* ordered Cs0.5Li0.5YGeS3 (R-3): r2SCAN+rVV10 mass density 3.35 g/cc, cohesive energy Ec 4.57 eV per atom